First-principles data

compound	symmetry	system	functional	volume [Å^3/atom]
orthorhombic ordered In0.5Ga0.5As0.5Sb0.5	Pmm2	(010) biaxial strain, ε = -1.5%	PBEsol	27.8